DFT results

## the reaction Rh(CH2CHCHCH2)* → Rh* + CH2CHCHCH2* on Rh(100)
rev-vdW-DF2 results
remark: this method puts whole depositions too far uphill
reaction energy relative to isolated adsorbed species, without coadsorbate interactions: -0.13 eV

## formation of cyclo[C(CH2C)CHCHCHCH]* and H* from cyclo[C(CH2CH)CHCHCHCH]* on the Ir(100) facet
optB88-vdW//rev-vdW-DF2 results
remark: not checked against measurements
reaction energy relative to isolated adsorbed species, without coadsorbate interactions: -0.10 eV

## otherwise adsorbate-free GaN(11-20) surface, reaction Cl* + H* → HCl(g) (recombinative desorption) at two bonded surface atoms (Ga-Cl and N-H), lateral cell area of 1.14 nm²
RPBE//r2SCAN+rVV10 results
remark: not checked against measurements; other bonds change too
energy change of reaction, final state = separated products: 1.76 eV
ΔEr to the adsorbed product state, prior to desorption: 1.81 eV
desorption energy of the volatile product: -0.05 eV

## (010) surface of fluorinated β-Ga2O3, 11.6 F atoms/nm², ligand transfer F* + BCl3 → Cl* + BFCl2, which hands Cl to a top Ga atom (originally bonded to 3 F and 2 O), A = 1.37 nm² per surface cell
rev-vdW-DF2//r2SCAN+rVV10 results
remark: not checked against measurements; the ligand ends on another atom; the surface is metastable, as it has a lower form
reaction energy ΔE = E(separated products) − E(separated reactants): -0.89 eV

## PF* + * → F* + P* on Al-terminated Ni2Al3(10-11), with * a surface site
rev-vdW-DF2 results
remark: not checked against measurements
reaction energy relative to isolated adsorbed species, without coadsorbate interactions: -2.32 eV

## Ti(CH3)Cl3* + SiI3* → Ti(CH3)Cl2* + SiClI3* on the Si-terminated C49-TiSi2(021) surface, Miller indices referred to axes a < c < b
r2SCAN+rVV10//rev-vdW-DF2 results
remark: this method puts whole depositions too far uphill; an adsorbed state has a lower form, perhaps behind a barrier; the surface itself rearranges; an adsorbate has partly split
reaction energy relative to isolated adsorbed species, without coadsorbate interactions: 0.08 eV

## Ge(111) with every top Ge atom bearing a single H, etch step (*Ge)SiBr3 + Br(g) → *Ge• + SiBr4(g) (Br• breaking the last Si-Ge back bond, from the Si side), A = 1.25 nm² per surface cell
r2SCAN+rVV10 results
remark: not checked against measurements; its electronic state is in doubt; without the halogen atom's spin-orbit coupling
reaction energy ΔE = E(separated products) − E(separated reactants): -1.00 eV
energy of reaction from the isolated reactants to the adsorbed products, without desorption: -1.32 eV

## dissociation step O2(a) → 2 O(a) over Ru(0001) with an adlayer of 5.9 CH3 per nm², lateral cell area: 1.02 nm²
rev-vdW-DF2 results
remark: not checked against measurements; an adsorbed state may be short-lived
reaction energy relative to isolated adsorbed species, without coadsorbate interactions: -3.28 eV